We ran DFT (LDA) on orthorhombic La2ScV (space group Pmm2) (lattice fixed to that of La2ScNb) and found that its calculated Eg is 0.00 eV.
We ran LAK on rhombohedral BaCdC2O6 (space group R-3m) and found that its atomic volume is 14.0 Å^3/atom.